First-principles data

CuZnO(AsO4) (space group Pnnm) | r2SCAN | shear modulus: 33.8 GPa | tensile modulus: 88.1 GPa | Poisson's ratio ν: 0.30 | theoretical density: 4.43 g/cm³ | bulk modulus: 71.4 GPa | universal anisotropy factor AU: 0.65
EuGe2-type CaSi2 (space group P-3m1) | r2SCAN | shear modulus: 39.0 GPa | tensile modulus: 97.6 GPa | Poisson's ratio ν: 0.25 | theoretical density: 2.49 g/cm³ | bulk modulus: 60.7 GPa | universal anisotropy factor AU: 1.5 [experimental value: CaSi2 (R-3m): density 2.5 g/cm³ (298 K)]
ScMg4Pd5 (space group #123) | r2SCAN | shear modulus: 31.4 GPa | tensile modulus: 85.7 GPa | Poisson's ratio ν: 0.36 | theoretical density: 6.92 g/cm³ | bulk modulus: 106 GPa | universal anisotropy factor AU: 3.0
Sc5Ni4Cu (space group #123) | r2SCAN | shear modulus: 44.5 GPa | tensile modulus: 118 GPa | Poisson's ratio ν: 0.32 | theoretical density: 5.48 g/cm³ | bulk modulus: 112 GPa | universal anisotropy factor AU: 0.09
La2Pd4SnSi3 (space group #115) | r2SCAN | shear modulus: 42.8 GPa | tensile modulus: 115 GPa | Poisson's ratio ν: 0.34 | theoretical density: 7.75 g/cm³ | bulk modulus: 120 GPa | universal anisotropy factor AU: 0.64
L12 ScPt3 (space group Pm-3m) | r2SCAN | shear modulus: 97.3 GPa | tensile modulus: 254 GPa | Poisson's ratio ν: 0.31 | theoretical density: 16.6 g/cm³ | bulk modulus: 219 GPa | universal anisotropy factor AU: 0.25
Sc2TaRu3 (space group #65) | r2SCAN | shear modulus: 97.4 GPa | tensile modulus: 250 GPa | Poisson's ratio ν: 0.28 | theoretical density: 9.89 g/cm³ | bulk modulus: 190 GPa | universal anisotropy factor AU: 0.29
D024 DyAl3 | r2SCAN | shear modulus: 68.3 GPa | tensile modulus: 160 GPa | Poisson's ratio ν: 0.17 | theoretical density: 5.30 g/cm³ | bulk modulus: 80.8 GPa | universal anisotropy factor AU: 0.09 [experimental value: DyAl3 (phase not stated): density 5.267 g/cm³ (X-ray density)]
ZrPd (space group #63) | r2SCAN | shear modulus: 36.6 GPa | tensile modulus: 101 GPa | Poisson's ratio ν: 0.39 | theoretical density: 8.63 g/cm³ | bulk modulus: 144 GPa | universal anisotropy factor AU: 4.2
Mg2VO4 (space group #141) | r2SCAN+U | shear modulus: 53.7 GPa | tensile modulus: 146 GPa | Poisson's ratio ν: 0.36 | theoretical density: 3.76 g/cm³ | bulk modulus: 169 GPa | universal anisotropy factor AU: 9.4 [experimental value: Mg2VO4 (spinel, Fd-3m): density 3.66 g/cm³ (X-ray density)]
calciotantite (CaTa4O11) | r2SCAN | shear modulus: 57.0 GPa | tensile modulus: 155 GPa | Poisson's ratio ν: 0.36 | theoretical density: 7.58 g/cm³ | bulk modulus: 188 GPa | universal anisotropy factor AU: 3.3 [experimental value: density 7.58 g/cm³ (directly measured density)]
Sc2ZrCu (space group #123) | r2SCAN | shear modulus: 40.1 GPa | tensile modulus: 103 GPa | Poisson's ratio ν: 0.29 | theoretical density: 4.98 g/cm³ | bulk modulus: 79.8 GPa | universal anisotropy factor AU: 0.33